Simulation summary

gas-phase dissociative electron attachment e⁻ + InMe2(O2CH) → InMe(O2CH) + CH3⁻ by ωB97M-V//ωB97X-D3(BJ) (remark: not checked against measurements) → thermochemical threshold E_th(0 K) 2.76 eV
interstitial H in amorphous In-Ga-Zn-O with an In:Ga:Zn atomic ratio of 3:1:2, site average by r²SCAN + transition-state theory (remark: a learned potential made the glass; not checked against measurements; in r2SCAN it would probably ionise first at some sites) → log10 of the hop rate (s⁻¹) for the lowest-barrier H jump between metal atoms, charge state -1, 100 °C 2.2, log10 of the hop rate (s⁻¹) for the lowest-barrier H jump between metal atoms, charge state -1, 250 °C 5.3, log10 of the hop rate (s⁻¹) for the lowest-barrier H jump between metal atoms, charge state -1, 400 °C 7.1